Simulation summary

Task: estimate the r2SCAN meta-GGA result for Ir4Ta2ScYSbP3 [Pm].
Answer: formation energy from the elements -0.86 eV per atom

Q: What does HSE06 hybrid DFT give for Pb4MgSe5 (100) [C2/m] (18.3 Å thin film)?
A: The electron affinity is 3.31 eV.

Task: estimate the DFT (PBEsol) result for SrBa2B2O6 [C2/m].
Answer: lowest Γ-point phonon frequency excluding acoustic modes (imaginary reported as negative) 80.77 cm⁻¹

Q: What does r2SCAN meta-GGA give for Ga3AlZnPd3Sr2 [Cm]?
A: The atomic volume is 20.1 Å^3/atom.

Task: estimate the BLYP result for Zn3PbSSe3 [Pmm2].
Answer: atomic volume 27.3 Å^3/atom

Q: What does SevenNet-l3i5 (machine-learned potential) give for Nb6Fe2CuNi [Fmm2]?
A: The formation energy from the elements is 0.04 eV per atom.

Q: What does DFT (PBEsol) give for Ru6TaTi5 [Immm] (remark: doubtful: the average over energy may be far from the value at the Fermi level itself, and can even change the other way)?
A: The DOS near EF (about ±0.4 eV) is 0.461 states/eV per atom.

Task: estimate the r2SCAN+SOC result for Sn substituting for Ge in La2Ir4GeAs3 [P-4m2] (1 in 4).
Answer: DOS near EF (about ±0.4 eV) 0.512 states/eV per atom

Q: What does HSE06+D3 give for a freestanding sheet of In3Bi2SbTe9 [Cm] (thickness 1 layer)?
A: The calculated bandgap is 0.65 eV.

Task: estimate the DFT (PBEsol) result for the (010) surface of La3Co2Ni4 [C2/m] (5.9 Å film) (remark: doubtful: the cell isn't fully relaxed).
Answer: DOS near EF (about ±0.2 eV) 1.024 states/eV per atom, DOS spin polarization near EF -26.87 % and maximum site-projected spin moment 1.215 μB

Task: estimate the r2SCAN-L result for a tin substitutional on tantalum (Sn_Ta) in Ta2Ti2C3 [P-1] (1/8 substitution) (remark: doubtful: it includes the strain energy of another functional's geometry).
Answer: substitution energy 4.99 eV

Task: estimate the r2SCAN meta-GGA result for Al4PdSi [R-3m].
Answer: DOS near EF (about ±0.2 eV) 0.293 states/eV per atom

Q: What does MACE-MPA-0 (machine-learned potential) give for a neutral silicon-site vacancy (V_Si) (site 1 of 5) in Ge9Si5 [Cm] (42-atom supercell, Si-rich conditions)?
A: The formation energy is 1.86 eV.

Task: estimate the HISS result for Ga5Ru2Ca [C2/m].
Answer: atomic volume 17.1 Å^3/atom

Task: estimate the DFT-LDA result for Cu2Zr2SiGeAs2 [P-4m2] (remark: doubtful: it includes the strain energy of another functional's geometry).
Answer: E_mix (ref. ZrCuGeAs and ZrCuSiAs, both P4/nmm) 2.679 meV per atom

Task: estimate the HISS result for AlHf4C2Se (11-20) [P-6m2] (8.3 Å thin film).
Answer: calculated bandgap 0.00 eV